unpassivated (010) face of β-Ga2O3, ordered monolayer of the alcohol C18H38O (R-OH → RO* + H*, R = octadecyl, H* on a surface anion), 1-molecule cell, 1.46 molecules/nm² by r2SCAN+rVV10 on rev-vdW-DF2 geometries (remark: this kind of calculation missed its lab check; such changes were mostly too negative; includes a rearrangement of the surface) → work function shift relative to the uncoated surface, from the vacuum potential step in the absence of band bending -0.10 eV
the reaction N2O* → NO* + N* on Ru(0001) precovered with 1.9 (MeCp) per nm², 1.59 nm² cell by rev-vdW-DF2 (remark: this method missed its lab check on clean surfaces' barriers) → reaction barrier measured from the adsorbed reactant 0.17 eV, reverse reaction barrier with respect to separately adsorbed products 2.34 eV, ETS − E(gas-phase reactant) -1.24 eV